Calculated properties

crystal	case	theory	remark	result
amorphous InGaZnO4 of low density (4.75 g/cm³)	O atom (bonded to 1 In, 1 Ga and 1 Zn at 1.85 to 2.12 Å), defect-free, quenched sample 5	DFT (r2SCAN)	such values missed their lab check; a learned potential made the glass	quadrupole coupling C_Q of ¹⁷O 5.05 MHz; field-gradient asymmetry η 0.34
amorphous In-Ga-Zn oxide (In:Ga:Zn = 4:2:3)	O atom (bonded to 2 In, 1 Ga and 1 Zn at 1.93 to 2.18 Å), defect-free, quenched sample 6	DFT (r2SCAN)	such values missed their lab check; a learned potential made the glass	quadrupole coupling C_Q of ¹⁷O 3.33 MHz; field-gradient asymmetry η 0.86
amorphous multicomponent oxide with In, Ga and Zn cations in a mole ratio of 1:3:2	O atom (bonded to 2 In and 1 Ga; 3.43 Å from the defect) at an O vacancy holding two H (charge +2; as one H on metal and a hydroxyl; the missing O was bonded to 2 Ga and 1 Zn; nearest metals Ga at 1.7 Å, Zn at 1.9 Å, Ga at 2.5 Å, Ga at 3.1 Å and In at 3.5 Å)	DFT (r2SCAN)	such values missed their lab check; a learned potential made the glass	quadrupole coupling C_Q of ¹⁷O 5.40 MHz; field-gradient asymmetry η 0.25
amorphous indium zinc oxide with an atomic In:Zn ratio of 2:1	O atom (bonded to 3 In; 3.95 Å from the defect) at interstitial H (charge -1; as H on metal; nearest metals Zn at 1.6 Å, Zn at 1.7 Å, In at 3.0 Å, Zn at 3.3 Å and In at 3.4 Å)	DFT (r2SCAN)	such values missed their lab check; a learned potential made the glass; usually not the lowest form at this charge	quadrupole coupling C_Q of ¹⁷O 3.85 MHz; field-gradient asymmetry η 0.12
amorphous In-Ga-Zn oxide (In:Ga:Zn = 2:1:1)	O atom (bonded to 1 In, 1 Ga and 2 Zn; 2.94 Å from the defect) at an O vacancy holding one H (charge +1; as H on metal; the missing O was bonded to 3 In and 1 Zn; nearest metals Zn at 1.9 Å, In at 2.1 Å, In at 2.5 Å, In at 2.6 Å and Zn at 3.5 Å)	HSE06 on r2SCAN geometries	such values missed their lab check; a learned potential made the glass	quadrupole coupling C_Q of ¹⁷O 2.88 MHz
amorphous multicomponent oxide with In, Ga and Zn cations in a mole ratio of 10:1:1	O atom (bonded to 4 In; 3.00 Å from the defect) at an O vacancy holding one H (charge +1; as H on metal; the missing O was bonded to 3 In; nearest metals In at 1.9 Å, In at 2.2 Å, In at 2.8 Å, In at 3.3 Å and In at 3.6 Å)	DFT (r2SCAN)	such values missed their lab check; a learned potential made the glass	quadrupole coupling C_Q of ¹⁷O 1.93 MHz; field-gradient asymmetry η 0.78
amorphous indium gallium oxide with an atomic In:Ga ratio of 2:1	O atom (bonded to 2 In and 1 Ga; 3.40 Å from the defect) at an O vacancy holding two H (charge +2; as one H on metal and a hydroxyl; the missing O was bonded to 3 In and 1 Ga; nearest metals In at 2.1 Å, Ga at 2.1 Å, In at 2.4 Å, In at 2.6 Å and In at 3.3 Å)	LAK on r2SCAN geometries	such values missed their lab check; a learned potential made the glass	quadrupole coupling C_Q of ¹⁷O 3.78 MHz
amorphous In-Ga-Zn oxide (In:Ga:Zn = 1:1:2)	O atom (of a hydroxyl; neighbours In at 2.08 Å (which has 5 O), In at 2.28 Å (4 O), Zn at 2.29 Å (5 O); H at 0.986 Å; 0.99 Å from the defect) at interstitial H (charge -1; as a hydroxyl; nearest metals Zn at 2.3 Å, In at 2.5 Å, In at 2.8 Å, Zn at 2.8 Å and Ga at 3.1 Å)	HSE06 on r2SCAN geometries	such values missed their lab check; a learned potential made the glass; it may ionize in a larger cell; metals trap two of the electrons, and in HSE06 such forms are almost never as stable as charge +1; includes a lasting rearrangement of the glass	quadrupole coupling C_Q of ¹⁷O -5.39 MHz; field-gradient asymmetry η 0.78
amorphous multicomponent oxide with In, Ga and Zn cations in a mole ratio of 2:2:1	O atom (bonded to 3 In and 1 Ga; 3.96 Å from the defect) at interstitial H (charge +1; as a hydroxyl; nearest metals In at 2.3 Å, In at 2.6 Å, In at 2.7 Å, In at 2.7 Å and Ga at 3.0 Å)	DFT (r2SCAN)	such values missed their lab check; a learned potential made the glass; includes a lasting rearrangement of the glass	quadrupole coupling C_Q of ¹⁷O 2.40 MHz; field-gradient asymmetry η 0.53
amorphous In-Ga-Zn oxide (In:Ga:Zn = 3:1:2)	O atom (bonded to 1 In and 3 Zn; 3.94 Å from the defect) at an O vacancy (charge +2; the missing O was bonded to 1 In, 1 Ga and 2 Zn; nearest metals Zn at 2.3 Å, In at 2.7 Å, Zn at 2.7 Å, Ga at 2.9 Å and Ga at 3.3 Å)	HSE06 on r2SCAN geometries	such values missed their lab check; a learned potential made the glass	quadrupole coupling C_Q of ¹⁷O 2.19 MHz
amorphous multicomponent oxide with In, Ga and Zn cations in a mole ratio of 1:2:1	O atom (bonded to 1 In and 3 Zn; 3.40 Å from the defect) at interstitial H (charge +1; as a hydroxyl; nearest metals Ga at 2.5 Å, Ga at 2.5 Å, In at 2.6 Å, Ga at 2.9 Å and Ga at 3.3 Å)	HSE06 on r2SCAN geometries	such values missed their lab check; a learned potential made the glass	quadrupole coupling C_Q of ¹⁷O -2.60 MHz
amorphous In-Ga-Zn oxide (In:Ga:Zn = 5:1:3)	O atom (bonded to 3 In and 1 Ga; 2.50 Å from the defect) at interstitial H (charge -1; as H on metal; nearest metals In at 1.9 Å, In at 2.1 Å, Ga at 2.2 Å, Zn at 3.0 Å and Zn at 3.1 Å)	DFT (r2SCAN)	such values missed their lab check; a learned potential made the glass; usually not the lowest form at this charge	quadrupole coupling C_Q of ¹⁷O 2.33 MHz; field-gradient asymmetry η 0.46
amorphous In-Zn oxide (In:Zn = 1:5)	O atom (bonded to 2 In and 2 Zn at 1.96 to 2.18 Å), defect-free, quenched sample 1	HSE06 on r2SCAN geometries	such values missed their lab check; a learned potential made the glass	quadrupole coupling C_Q of ¹⁷O 1.74 MHz
amorphous In-Ga oxide (In:Ga = 3:1)	O atom (bonded to 1 In and 2 Ga; 3.27 Å from the defect) at an O vacancy (charge +2; the missing O was bonded to 2 In and 1 Ga; nearest metals In at 2.1 Å, Ga at 2.4 Å, In at 2.8 Å, In at 3.1 Å and In at 3.5 Å)	DFT (r2SCAN)	such values missed their lab check; a learned potential made the glass; includes a lasting rearrangement of the glass	quadrupole coupling C_Q of ¹⁷O 5.06 MHz; field-gradient asymmetry η 0.21
amorphous multicomponent oxide with In, Ga and Zn cations in a mole ratio of 5:1:6	O atom (bonded to 1 In, 1 Ga and 2 Zn; 3.50 Å from the defect) at an O vacancy (charge +2; the missing O was bonded to 2 In and 2 Zn; nearest metals In at 2.2 Å, Zn at 2.2 Å, Zn at 2.2 Å, In at 2.3 Å and Zn at 3.6 Å)	LAK on r2SCAN geometries	such values missed their lab check; a learned potential made the glass; includes a lasting rearrangement of the glass	quadrupole coupling C_Q of ¹⁷O -1.62 MHz